GGA-PBEsol run on 211 MAX phase Nb2AlC, +1.6% biaxial strain in the (11-20) plane finished: strain component in the direction normal to (11-20) = -1.013 %
GGA-PBEsol run on LiNbO2 (lithium niobite) [P6_3/mmc], +1% biaxial strain in the (11-20) plane finished: strain component in the direction normal to (11-20) = -0.363 %
DFT-LDA run on wurtzite mercury telluride, -1.5% biaxial strain in the (11-20) plane finished: strain component in the direction normal to (11-20) = 1.703 %
GGA-PBE run on GaAlSb2 [P3m1], -4.5% biaxial strain in the (11-20) plane finished: strain component in the direction normal to (11-20) = 3.575 %